{"compound": "titanium disilicide (TiSi2)", "space_group": "Fddd", "system": "free-standing (010) nanofilm (thickness 0.62 nm), shortest axis: a, longest axis: c, atomic layers: 9, termination: Si on both faces (cut 0.72 Å above the next Ti layer), top-face adsorbate: ordered Cl, coverage: 4.9 atoms/nm²", "method": "PBEsol on rescaled r2SCAN geometries", "remark": "not checked against measurements", "chlorine adsorption energy ΔE_ads per adatom (referenced to ½ Cl2, negative if favorable, without zero-point correction) [eV]": -2.43}
{"compound": "elemental ruthenium (Ru)", "space_group": "P63/mmc", "system": "free-standing (10-10) nanofilm (thickness 0.7 nm), ordered chlorine adlayer of 8.7 atoms per nm² on top of a slab of 6 atomic layers, each face cut at a plane of ruthenium 0.78 Å above the next plane", "method": "DFT-r2SCAN", "remark": "not checked against measurements; magnetic here, unlike the bulk, perhaps spuriously; the adsorbed atoms are so close that they probably repel and overlap", "chlorine adsorption energy ΔE_ads per adatom (referenced to ½ Cl2, negative if favorable, without zero-point correction) [eV]": -1.69}
{"compound": "scandium trialuminide (Al3Sc)", "space_group": "Pm-3m", "system": "free-standing (100) nanofilm (thickness 1.02 nm), thickness 5 atomic layers, two Al-terminated surfaces, plus an ordered top-side Cl adlayer, areal density 6 at./nm²", "method": "DFT-r2SCAN", "remark": "not checked against measurements", "chlorine adsorption energy ΔE_ads per adatom (referenced to ½ Cl2, negative if favorable, without zero-point correction) [eV]": -2.43}
{"compound": "NiAl", "space_group": "Pm-3m", "system": "free-standing 1.21 nm thick (110) film, 6 atomic layers, with 8.6 Cl atoms/nm² adsorbed in an ordered layer on the top face", "method": "RPBE on rescaled r2SCAN geometries", "remark": "not checked against measurements; the adsorbed atoms are so close that they probably repel and overlap", "chlorine adsorption energy ΔE_ads per adatom (referenced to ½ Cl2, negative if favorable, without zero-point correction) [eV]": -1.33}
{"compound": "cobalt monoaluminide (CoAl)", "space_group": "Pm-3m", "system": "free-standing (110) nanofilm (thickness 0.8 nm), 4 atomic planes, ordered array of 8.9 Cl adatoms per nm² on the upper surface", "method": "DFT-PBEsol", "remark": "not checked against measurements; the adsorbed atoms are so close that they probably repel and overlap", "chlorine adsorption energy ΔE_ads per adatom (referenced to ½ Cl2, negative if favorable, without zero-point correction) [eV]": -1.83}
{"compound": "elemental rhodium (Rh)", "space_group": "Fm-3m", "system": "free-standing (111) nanofilm (thickness 1.1 nm), 5 atomic planes, ordered array of 8 Cl adatoms per nm² on the upper surface", "method": "PBEsol on rescaled r2SCAN geometries", "remark": "not checked against measurements; the adsorbed atoms are so close that they probably repel and overlap", "chlorine adsorption energy ΔE_ads per adatom (referenced to ½ Cl2, negative if favorable, without zero-point correction) [eV]": -1.40}
{"compound": "CoSi2", "space_group": "Fm-3m", "system": "free-standing 0.71 nm thick (100) film, 5 atomic layers, both faces Si-terminated, with 7.1 Cl atoms/nm² adsorbed in an ordered layer on the top face", "method": "PBEsol on rescaled r2SCAN geometries", "remark": "not checked against measurements", "chlorine adsorption energy ΔE_ads per adatom (referenced to ½ Cl2, negative if favorable, without zero-point correction) [eV]": -2.04}
{"compound": "aluminium (Al)", "space_group": "Fm-3m", "system": "free-standing (111) nanofilm (thickness 0.69 nm), 3 atomic planes, ordered array of 7.3 Cl adatoms per nm² on the upper surface", "method": "RPBE on rescaled r2SCAN geometries", "remark": "not checked against measurements; partly reconstructed from the ideal cut; the adsorbed atoms are so close that they probably repel and overlap", "chlorine adsorption energy ΔE_ads per adatom (referenced to ½ Cl2, negative if favorable, without zero-point correction) [eV]": -1.34}
{"compound": "nickel disilicide (NiSi2)", "space_group": "Fm-3m", "system": "free-standing (111) nanofilm (thickness 0.62 nm), 6-atomic-layer slab, Si-terminated on both sides, unrelaxed spacing of 0.78 Å to the subsurface Ni layer, ordered Cl adlayer of 8 atoms/nm² on the top surface", "method": "DFT-r2SCAN", "remark": "not checked against measurements", "chlorine adsorption energy ΔE_ads per adatom (referenced to ½ Cl2, negative if favorable, without zero-point correction) [eV]": -2.01}
{"compound": "molybdenum (Mo)", "space_group": "Im-3m", "system": "free-standing (111) nanofilm (thickness 0.73 nm), 8 atomic planes, ordered array of 5.8 Cl adatoms per nm² on the upper surface", "method": "PBEsol on rescaled r2SCAN geometries", "remark": "not checked against measurements", "chlorine adsorption energy ΔE_ads per adatom (referenced to ½ Cl2, negative if favorable, without zero-point correction) [eV]": -3.15}
{"compound": "Cu", "space_group": "Fm-3m", "system": "free-standing 0.72 nm thick (100) film, 4 atomic layers, with 7.8 Cl atoms/nm² adsorbed in an ordered layer on the top face", "method": "DFT-r2SCAN", "remark": "not checked against measurements", "chlorine adsorption energy ΔE_ads per adatom (referenced to ½ Cl2, negative if favorable, without zero-point correction) [eV]": -2.26}
{"compound": "iridium (Ir)", "space_group": "Fm-3m", "system": "free-standing (100) nanofilm (thickness 1.16 nm), 6 atomic planes, ordered array of 6.7 Cl adatoms per nm² on the upper surface", "method": "PBEsol on rescaled r2SCAN geometries", "remark": "not checked against measurements", "chlorine adsorption energy ΔE_ads per adatom (referenced to ½ Cl2, negative if favorable, without zero-point correction) [eV]": -2.06}
{"compound": "nickel monosilicide (NiSi)", "space_group": "Pnma", "system": "free-standing (001) nanofilm (thickness 0.84 nm), 12-atomic-layer slab, Si-terminated on both sides, unrelaxed spacing of 0.59 Å to the subsurface Ni layer, ordered Cl adlayer of 5.9 atoms/nm² on the top surface", "method": "RPBE on rescaled r2SCAN geometries", "remark": "not checked against measurements", "chlorine adsorption energy ΔE_ads per adatom (referenced to ½ Cl2, negative if favorable, without zero-point correction) [eV]": -2.07}
{"compound": "ruthenium monoaluminide (RuAl)", "space_group": "Pm-3m", "system": "free-standing (110) nanofilm (thickness 0.63 nm), 3 atomic planes, ordered array of 7.9 Cl adatoms per nm² on the upper surface", "method": "RPBE on rescaled r2SCAN geometries", "remark": "not checked against measurements; the adsorbed atoms are so close that they probably repel and overlap", "chlorine adsorption energy ΔE_ads per adatom (referenced to ½ Cl2, negative if favorable, without zero-point correction) [eV]": -1.55}
{"compound": "MoSi2", "space_group": "I4/mmm", "system": "free-standing 0.59 nm thick (101) film, 6 atomic layers, both faces Si-terminated and cut 0.99 Å above the next Mo layer, with 7.4 Cl atoms/nm² adsorbed in an ordered layer on the top face", "method": "RPBE on rescaled r2SCAN geometries", "remark": "not checked against measurements; the adsorbed atoms are so close that they probably repel and overlap", "chlorine adsorption energy ΔE_ads per adatom (referenced to ½ Cl2, negative if favorable, without zero-point correction) [eV]": -1.99}
{"compound": "tantalum(III) nitride (TaN)", "space_group": "P-6m2", "system": "free-standing (0001) nanofilm (thickness 0.72 nm), thickness 5 atomic layers, two Ta-terminated surfaces, plus an ordered top-side Cl adlayer, areal density 6.7 at./nm²", "method": "DFT-r2SCAN", "remark": "not checked against measurements; the adsorbed atoms are so close that they probably repel and overlap; for the clean film: magnetic here, unlike the bulk, perhaps spuriously; for the clean film: not relaxed again in its lowest spin state", "chlorine adsorption energy ΔE_ads per adatom (referenced to ½ Cl2, negative if favorable, without zero-point correction) [eV]": -3.49}